Task: estimate the DFT (PBEsol) result for cotunnite (PbCl$_2$) (Pnma) (remark: without LO-TO splitting).
Answer: highest phonon wavenumber at q = 0 (without LO–TO splitting) 219 1/cm

Q: What does DFT (PBE) give for a two-dimensional crystal of Sb$_2$Se$_2$Te (strained +1.5% along both in-plane axes) (remark: without LO-TO splitting)?
A: The highest phonon wavenumber at q = 0 (without LO–TO splitting) is 183 1/cm.

Task: estimate the DFT (PBEsol) result for Cd$_3$Sb$_2$ (Pn-3m) (remark: without LO-TO splitting).
Answer: highest phonon wavenumber at q = 0 (without LO–TO splitting) 130 1/cm

Task: estimate the CHGNet 0.3.0 (machine-learned potential) result for ordered LiZn$_{0.5}$Cd$_{0.5}$P (P-4m2) (-2% axial strain in the [100] direction) (remark: without LO-TO splitting).
Answer: highest phonon wavenumber at q = 0 (without LO–TO splitting) 315 1/cm